[LAK with a full core hole on r2SCAN geometries] amorphous InGaZnO4, O atom (neighbours Ga at 1.91 Å (which has 5 O), Zn at 1.99 Å (4 O), In at 2.01 Å (5 O)), defect-free, quenched sample 2, 1 eV broadening, energy scale calibrated to ZnO's measured peak (remark: not checked against measurements; a learned potential made the glass): σ_peak (O K-edge absorption, 1st of 4 peaks) = 0.99 Mb, absolute height of the 2nd of 4 peaks in the oxygen K-edge absorption spectrum = 1.02 Mb, absolute height of the 3rd of 4 oxygen K-edge absorption peaks = 0.44 Mb, O K-edge XAS intensity at the top of peak 4 of 4 (as a cross section) = 0.42 Mb